Simulation summary

AcSiS3 in P2_1/c / r2SCANh / energy of formation: -1.8 eV per atom
AgZn2GaS4 in I-42m / HSE06 / static permittivity: 8
Ho2FeAl3 in R-3m, (01-15) facet / r2SCAN+rVV10 / work function: 3.7 eV
Nb3Pd in Pm-3n / r2SCAN / density: 9.23 g/cm³ / energy above competing phases: 25 meV/atom / cohesive energy: 6.01 eV/atom / states at Fermi level: 1.04 per eV per atom
HfMn2Ga5 in I4/mmm / r2SCAN / energy of formation: -0.3 eV per atom
Pt3SnBi2 in Cmcm / r2SCAN / bulk modulus: 123 GPa
Mg4GeSi in R-3m, temperature: 300, bands: hse06, carriers: holes, doping: 19 / AMSET without the carriers' screening of phonons (r2SCAN's bands fitted to HSE06's, without spin-orbit coupling) / Seebeck coefficient with 10¹⁹ holes per cm³ at 300 K by AMSET: 343 μV/K / peak power factor with holes at 300 K by AMSET: 38.2 μW/(cm K²) / peak power factor with holes at 300 K by AMSET along the best axis: 38.4 μW/(cm K²) / ratio of the best axis's peak power factor with holes at 300 K by AMSET to the worst axis's at that doping: 1.0 / peak figure of merit with holes at 300 K for an assumed lattice: 0.74
CaIr2O6 in P-31m, (0001) facet / r2SCAN / ionization potential: 5.9 eV
TaPt2 in Cmcm / r2SCAN / energy of formation: -0.8 eV per atom
Ba4Ag2O7 in P2_1/c / r2SCAN+U / mean linear thermal expansion at 300 K in the full quasi-harmonic approximation by r2SCAN+U: 16.5 10⁻⁶/K / share of the positive part of the expansion at 300 K that modes with a negative Grüneisen parameter cancel, by r2SCAN+U: 0.00 %
Mg2NF in I4_1/amd / HSE06 / computed band gap: 3.5 eV
VO(PO4) in P4/n / HSE06 / computed least direct gap: 3.70 eV
Sr3WO6 (tristrontium tungstate) in P2_1/c / r2SCANh / computed least direct gap: 4.55 eV / computed band gap with spin-orbit coupling: 4.31 eV / density: 6.15 g/cm³ / energy above competing phases: 6 meV/atom
KBO2 (potassium metaborate) in R-3c, (0001) facet / r2SCAN+rVV10 / surface energy: 0.4 J/m²
TiNi4Zn3 in Pmma / r2SCAN / spin polarisation of the current, negative for the minority spin: 0.00 % / lowest plasma frequency of any direction: 2.36 eV / highest plasma frequency of any direction: 4.05 eV / resistivity times mean free path: 16.5 10⁻¹⁶ Ω m² / resistivity times mean free path, along the best axis: 12.8 10⁻¹⁶ Ω m² / resistivity times mean free path, along the worst axis: 31.9 10⁻¹⁶ Ω m²
Sc2Ti2O7 in C2/m / an optimally tuned hybrid / computed band gap: 6.1 eV